Calculated properties

At the r2SCAN+rVV10 level, the band of the antisymmetric C-H stretch of CH3 bonded to N (the higher in wavenumber of 2 such; 5 modes per cell) at the reacting site after the step Mg-O-H* + Hf(NMe2)4 → Mg-O-Hf(NMe2)3* + HNMe2 (earlier: MgCp2 binds at O-H and loses Cp as CpH, then H2O replaces the grafted group's Cp with OH, releasing CpH) on α-cristobalite SiO2(101) with a single-silanol density of 4.9 nm⁻² (1.6 nm² supercell) (remark: such values missed their lab check in r2SCAN+rVV10; the product may have lower forms) shows a lowest harmonic normal-mode frequency within the band of 3050 cm⁻¹ and a ν̃_harm of the band's highest-wavenumber component of 3083 cm⁻¹.